Simulation summary

| compound | case | method | remark | result |
|---|---|---|---|---|
| V_In–2H complex near the interface of a-Al2O3 on a-In3GaZn2O8 | depth in a-In3GaZn2O8 = 2.3 Å, relative to interface 1 | HSE | one site in one model; the defect moves or rebonds away from this site; not checked against measurements | total binding energy with respect to 2 isolated H atoms (positive = stable), with the charge state held at +1 9.41 eV; passivation energy gain relative to 2 free H atoms (positive = bound), for a midgap Fermi level in a-In3GaZn2O8 9.41 eV |
| V_O–2H complex near the interface of a-Al2O3 on a-SiO2 | depth in a-Al2O3 = 2.1 Å, relative to interface 1 | HSE | one site in one model; an unsure charge correction; a lower structure may be missing; the passivant doesn't stay bonded at the defect; not checked against measurements | total energy gain from adding 2 free H atoms, with the Fermi level at the top of the valence band of amorphous Al2O3 8.46 eV |
| O vacancy with added 2 H near the interface of HfO2 on Si(001) | 0.3 Å into the amorphous HfO2 from interface 1, the upper (001) face of Si against HfO2 | r²SCAN | one site in one model; not checked against measurements | total binding energy with respect to 2 isolated H atoms (positive = stable), with the charge state held at +1 4.58 eV |
| V_O–2H complex near the interface of a-Al2O3 on a-InGaZnO4 | depth in a-Al2O3 = 1.2 Å, relative to interface 1 | HSE | one site in one model; includes a wider rearrangement of the stack; a lower structure may be missing; the passivant doesn't stay bonded at the defect; its depth differs with its charge; not checked against measurements | total binding energy with respect to 2 isolated H atoms (positive = stable), with the charge state held at +2 4.67 eV; energy released on binding 2 free H atoms, for EF = E_CBM of amorphous InGaZnO4 4.67 eV |
| V_O–2H complex near the interface of a-HfO2 on a-InGa3Zn2O8 | depth in a-HfO2 = 1.0 Å, relative to interface 1 | HSE | one site in one model; not checked against measurements | total binding energy with respect to 2 isolated H atoms (positive = stable), with the charge state held at 0 6.24 eV |
| O vacancy decorated with 2 H near the interface of amorphous SiO2 on amorphous InGaZnO4 (model no. 2) | depth in a-SiO2 = 0.4 Å, relative to interface 1 | HSE | one site in one model; includes a wider rearrangement of the stack; not checked against measurements | total binding energy with respect to 2 isolated H atoms (positive = stable), with the charge state held at +2 7.11 eV; total binding energy with respect to 2 isolated H atoms (positive = stable), with the charge state held at 0 4.43 eV; energy released on binding 2 free H atoms, for EF = E_CBM of amorphous InGaZnO4 4.96 eV |
| regular Si-Si bond with added 2 H near the interface of SiO2 on Si(001) (model 2) | 1.9 angstroms inside the silicon from interface 1 | r²SCAN | one site in one model; the defect moves or rebonds away from this site; not checked against measurements | total binding energy with respect to 2 isolated H atoms (positive = stable), with the charge state held at 0 4.77 eV; binding energy (positive if bound) relative to 2 free H atoms (Fermi level at the VBM of Si) 4.77 eV; binding energy (positive if bound) relative to 2 free H atoms (Fermi level at mid-gap of Si) 4.77 eV; binding energy (positive if bound) relative to 2 free H atoms (Fermi level at the CBM of Si) 4.77 eV |
| V_O–2H complex near the interface of a-HfO2 on a-SiO2 | depth in a-HfO2 = 0.3 Å, relative to interface 1 | r²SCAN | one site in one model; a lower structure may be missing; not checked against measurements | total binding energy with respect to 2 isolated H atoms (positive = stable), with the charge state held at +2 4.68 eV; passivation energy gain relative to 2 free H atoms (positive = bound), for a midgap Fermi level in a-HfO2 5.00 eV |
| V_O–2H complex near the interface of a-HfO2 on a-In3GaZn2O8 | depth in a-In3GaZn2O8 = 6.4 Å, relative to interface 1 | HSE | one site in one model; a lower structure may be missing; the passivant doesn't stay bonded at the defect; not checked against measurements | total energy gain from adding 2 free H atoms, with the Fermi level at the top of the valence band of amorphous In3GaZn2O8 9.57 eV; passivation energy gain relative to 2 free H atoms (positive = bound), for a midgap Fermi level in a-In3GaZn2O8 7.30 eV; energy released on binding 2 free H atoms, for EF = E_CBM of amorphous In3GaZn2O8 5.04 eV |
| an O vacancy with added 2 H near the interface of amorphous HfO2 on monolayer WSe2 | 2.0 Å into the amorphous HfO2 from interface 1 | HISS | one site in one model; the defect moves or rebonds away from this site; includes a wider rearrangement of the stack; a lower structure may be missing; not checked against measurements | total binding energy with respect to 2 isolated H atoms (positive = stable), with the charge state held at +2 5.01 eV; binding energy (positive if bound) relative to 2 free H atoms (Fermi level at mid-gap of monolayer WSe2) 5.01 eV; binding energy (positive if bound) relative to 2 free H atoms (Fermi level at the CBM of monolayer WSe2) 6.23 eV |
| V_O–2H complex near the interface of a-HfO2 on a-InGaZnO4 | depth in a-InGaZnO4 = 6.3 Å, relative to interface 1 | r²SCAN | one site in one model; a nearby site is lower; a lower state of another sort isn't counted; a lower structure may be missing; the passivant doesn't stay bonded at the defect; includes a wider rearrangement of the stack; not checked against measurements | total binding energy with respect to 2 isolated H atoms (positive = stable), with the charge state held at +2 5.68 eV; total energy gain from adding 2 free H atoms, with the Fermi level at the top of the valence band of amorphous InGaZnO4 9.02 eV; passivation energy gain relative to 2 free H atoms (positive = bound), for a midgap Fermi level in a-InGaZnO4 7.51 eV; energy released on binding 2 free H atoms, for EF = E_CBM of amorphous InGaZnO4 6.00 eV |
| N vacancy with added 2 H near the interface of Si3N4 on Si(001) | 0.1 angstroms inside the silicon from interface 1 | r²SCAN | one site in one model; not checked against measurements | total binding energy with respect to 2 isolated H atoms (positive = stable), with the charge state held at +1 6.35 eV; total binding energy with respect to 2 isolated H atoms (positive = stable), with the charge state held at 0 6.23 eV; total binding energy with respect to 2 isolated H atoms (positive = stable), with the charge state held at -1 5.81 eV; binding energy (positive if bound) relative to 2 free H atoms (Fermi level at the VBM of Si) 6.35 eV; binding energy (positive if bound) relative to 2 free H atoms (Fermi level at mid-gap of Si) 6.23 eV; binding energy (positive if bound) relative to 2 free H atoms (Fermi level at the CBM of Si) 6.02 eV |